DFT results

SrMg2CO (P3m1)
functional: PBE+D3
atomic volume: 15.7 Å³/atom

CrTi4NbN6 (No. 164), -0.5% uniaxial strain along [0001]
functional: DFT-PBEsol
average lateral strain: 0.147 %

Ba2La2V4O11 (No. 65)
functional: PBE+U
largest atomic spin magnetic moment: 1.860 Bohr magnetons

CoNiSi2 (No. 25), +4.5% shear strain between [001] and [010]
functional: DFT-PBEsol
net magnetization: 0.06 μ_B/atom

CsInCl4 (P42/nmc), at 8 GPa
functional: DFT-PBEsol
remark: doubtful
harmonic average of the effective mass of holes over crystal directions: 1.032 mₑ

NaCl-type NaH, +1% biaxial strain in the (001) plane
functional: DFT-r2SCAN
calculated band gap: 4.37 eV

Mn3BiO8 (No. 166)
functional: DFT-PBE
largest atomic spin magnetic moment: 2.653 Bohr magnetons

TeSe2 (No. 96)
functional: DFT-PBE
unit-cell edge length a: 6.488 angstrom
lattice parameter c: 9.173 angstrom
density: 4.912 g/cm^3
average nearest-neighbor distance: 2.617 angstrom
shortest Te–neighbor distance in the first coordination shell: 2.617 angstrom
maximum first-shell Te–neighbour separation r_max: 2.809 angstrom

Zr2Fe2NiSi4 (Cmce)
functional: DFT-PBE
atomic volume: 13.8 Å³/atom

HfMoSe4 (No. 10)
functional: DFT (LDA)
calculated band gap: 0.00 eV

Al3Cu (No. 221)
functional: DFT-PBE
atomic volume: 15.1 Å³/atom

PbCuTiO4 (No. 107)
functional: MACE-MPA-0 (machine-learned potential)
remark: doubtful: it includes the strain energy of another functional's geometry
formation energy per atom: -1.64 eV per atom